DFT results

HSE06 run on 4H-SiC, substitutional iron on the silicon site (Fe(Si)), 4H polytype, charge +2, spin 1, on the hexagonal site of Si, about C3v symmetry, nucleus: C with 4 Si at 1.87 to 1.90 Å, 3.61 Å from the atom with the most spin, mean of 9 alike (remark: may be spin-contaminated) finished: isotropic ¹³C hyperfine coupling a = 0.63 MHz, axial ¹³C hyperfine coupling b (A∥ = a + 2b) = 0.59 MHz, net spin on the atom (in its Voronoi cell) = -0.001 electrons, net p spin on the atom (in its PAW sphere) = -0.001 electrons